compound	space group	system	functional	lattice parameter along the a axis [angstrom]	c lattice constant [angstrom]	⟨d⟩ from the doped site to its 4 NNs [angstrom]	change in average atomic volume [%]
IrGe4	P3121, No. 152	In_Ge (site 2 of 3), 1 in 24	r2SCAN	6.253	7.848	2.709	1.437